First-principles data

We ran r2SCAN on Zn2V2O7 [P-1] and found that its shear modulus is 36 GPa and its Young's modulus is 98 GPa.

When CrAuAl$_2$ [Pmn2$_1$] (treated as non-magnetic) is calculated with r2SCAN, the volume is 14.4 Å³ per atom.